Simulation summary

According to PBE+D3(BJ), PtMoS4 (P-6m2) has an enthalpy of formation of -0.39 eV atom⁻¹.